First-principles data

We ran HISS on a Si dangling bond (backed by three Si, a model of the Pb1 centre) near the interface of Si4O5N2 on Si(001) (1.0 Å into the Si from interface 2, total charge +1, reaction: Si-H + H in a bond of the channel → bare Si + H2) (remark: one path at one site in one model; the H2 is bound to the site; the reactants have a lower arrangement; the same calculation in HSE06 missed its lab check) and found that its E_IS − [E(DB⁰) + E(H₂, gas) + E(h⁺ at Si VBM)] is -0.37 eV.
We ran HSE on a Si dangling bond back-bonded to three Si atoms near the SiO₂/Si(001) interface (model 3) (0.8 Å into the Si from interface 2, total charge +1, reaction: Si-H + H in a bond of the channel → bare Si + H2) (remark: one path at one site in one model; the H2 is bound to the site; the reactants have a lower arrangement; this method missed its lab check) and found that its E_IS − [E(DB⁰) + E(H₂, gas) + E(h⁺ at Si VBM)] is -0.34 eV.
We ran HSE on a threefold-coordinated Si atom with one dangling bond and three Si neighbours, near the interface between Al₂O₃ and Si(001) (0.5 Å into the Si from interface 2, the lower (001) face of Si against Al2O3, total charge +1, reaction: Si-H + H in a bond of the channel → bare Si + H2) (remark: one path at one site in one model; this method missed its lab check) and found that its E_IS − [E(DB⁰) + E(H₂, gas) + E(h⁺ at Si VBM)] is -0.39 eV, its relative energy of the transition state (zero: isolated neutral dangling bond + gaseous H₂ + hole at the top of the Si valence band) is 0.45 eV and its final-state energy relative to the isolated neutral dangling bond, gas-phase H₂ and a hole at the Si VBM is -0.07 eV.